Simulation summary

PBEsol+D3 run on Ga2AlBP4 in I-42m finished: calculated smallest direct gap = 1.066 eV
r2SCAN run on wurtzite MgTe in P63mc, at 4 GPa finished: calculated smallest direct gap = 3.608 eV; vs experimental value: MgTe (β, wurtzite, P63mc) at ambient pressure: band gap 3.49 eV (direct)